We ran r2SCAN meta-GGA on an O atom (bonded to 2 Ga and 1 Zn at 1.86 to 1.96 Å) in amorphous InGaZnO4 of low density (5.53 g/cm³) (defect-free, quenched sample 6) (remark: such values missed their lab check; a learned potential made the glass) and found that its oxygen-17 quadrupolar coupling C_Q is 6.18 MHz and its η$_Q$ is 0.61.